{"compound": "Nb2CSe2", "space_group": "R-3m", "method": "r2SCAN+D3(BJ)", "calculated band-gap energy [eV]": 0.00}
{"compound": "AuHg4", "space_group": "I4/m", "method": "DFT-r2SCAN", "atomic volume [A^3/atom]": 24.3}
{"compound": "HfZr2STe5", "space_group": "Cm", "system": "+0.5% (001) biaxial strain", "method": "HSE06+D3(BJ)", "calculated band-gap energy [eV]": 0.00}
{"compound": "ZrPd6Bi", "space_group": "P4/mmm", "method": "DFT-HSE06", "atomic volume [A^3/atom]": 16.5}
{"compound": "TiZr2N", "space_group": "Immm", "method": "rSCAN", "calculated band-gap energy [eV]": 0.00}
{"compound": "PuOs2Ge2", "space_group": "I4/mmm", "method": "DFT-r2SCAN", "formation enthalpy [eV atom⁻¹]": -0.37}
{"compound": "FeCo3Pt4Ni6", "space_group": "Pm", "method": "DFT-r2SCAN", "formation enthalpy [eV atom⁻¹]": -0.01}
{"compound": "Cd4Sb2Se", "space_group": "I4/mmm", "system": "using the Cd4Sb2S cell parameters", "method": "WC", "electronic density of states near the Fermi level (within about 0.2 eV) [states/eV per atom]": 0.449}
{"compound": "InAl3STe5", "space_group": "Cm", "system": "on the lattice of InSb3STe5", "method": "rVV10", "remark": "doubtful: a control may not isolate what it is meant to, or may not be quite as described", "B0 [GPa]": 17}
{"compound": "AsS2", "space_group": "P-3m1", "method": "rev-vdW-DF2", "formation enthalpy [eV atom⁻¹]": -0.09}
{"compound": "SnGe3Pb6", "space_group": "I-4m2", "system": "+1.5% (001) biaxial strain", "method": "DFT-r2SCAN", "strain along the (001) plane normal [%]": -1.774}
{"compound": "Co2PtCu", "space_group": "P4mm", "method": "DFT (LDA)", "atomic volume [A^3/atom]": 11.6}
{"compound": "CaPt3Si2", "space_group": "P6/mmm", "system": "using the CaNi3Si2 cell parameters", "method": "SevenNet-l3i5 (machine-learned potential)", "B0 [GPa]": 344}
{"compound": "CuMnGaS3", "space_group": "P1", "system": "spins up-up-down-down", "method": "PBEsol+U", "magnetic moment per atom [μB/atom]": 0.00}
{"compound": "Ga4BAs3Sb2", "space_group": "Cm", "method": "DFT-HSE06", "calculated band-gap energy [eV]": 0.94}
{"compound": "TiBi2FeO6", "space_group": "R-3", "method": "DFT-r2SCAN", "unit cell dimension a [Å]": 5.734, "c [Å]": 13.12, "density [g/cm^3]": 8.240, "average nearest-neighbor distance [Å]": 2.071, "shortest Fe–X distance (X in the first shell) [Å]": 2.130, "longest Fe bond length in the first coordination shell [Å]": 2.130}
{"compound": "HMnOBr", "space_group": "Pmc21", "system": "on the lattice of HMnOCl", "method": "DFT-HSE06", "largest atomic spin magnetic moment [Bohr magnetons]": 4.563}
{"compound": "AuBiTe", "space_group": "C2/c", "system": "using the AuSbTe cell parameters", "method": "DFT-HSE06", "calculated band-gap energy [eV]": 0.40}
{"compound": "W2RuCo5", "space_group": "Amm2", "system": "uniaxial strain ε = -3% along [010]", "method": "DFT-PBEsol", "atomic volume [A^3/atom]": 11.5}
{"compound": "Mn5Ir", "space_group": "P4/mmm", "method": "DFT-PBEsol", "remark": "doubtful", "electronic density of states near the Fermi level (within about 0.2 eV) [states/eV per atom]": 1.236, "spin polarisation in the vicinity of the Fermi level [%]": -11.60, "largest atomic spin magnetic moment [Bohr magnetons]": 2.598, "spin-orbit-induced magnetic anisotropy energy (positive for an easy axis) [meV per atom]": -0.344, "magnetocrystalline anisotropy constant K (K > 0 for an easy axis) [MJ/m³]": -4.692, "element-resolved orbital moment for the most magnetic element [Bohr magnetons]": 0.008}
{"compound": "KNaMnH6", "space_group": "P42/mmc", "method": "DFT (LDA)", "magnetic moment per atom [μB/atom]": 0.33}
{"compound": "Nb2WReS8", "space_group": "Pm", "method": "r2SCAN+rVV10", "calculated band-gap energy [eV]": 0.00}
{"compound": "Fe6AlGe", "space_group": "P4/mmm", "method": "PET-OMat-S (machine-learned potential)", "isotropic shear modulus μ (Hill approximation) [GPa]": 59.10, "Young's modulus (Voigt–Reuss–Hill average) [GPa]": 155.1, "C11 [GPa]": 166.5, "C12 [GPa]": 124.3, "C13 [GPa]": 121.7, "C33 [GPa]": 170.7}
{"compound": "Hf3Pt2CoAl3", "space_group": "P-62m", "method": "SevenNet-l3i5 (machine-learned potential)", "C44 [GPa]": 32.29, "VRH Poisson's ratio": 0.441, "aggregate compressional wave velocity VP [km s⁻¹]": 3.912, "isotropic aggregate VS [km s⁻¹]": 1.270, "Debye temperature ΘD from the average sound velocity [K]": 167.0}